First-principles data

crystal, space group, functional, remark, computed energy gap [eV]
Nd6CdSi2S14, P3, HSE06, 4f levels left out, 2.70